Calculated properties

| compound | space group | method | net magnetic moment [μB/atom] |
|---|---|---|---|
| Y6Bi17IrO36 | P1 | r2SCAN | 0.00 |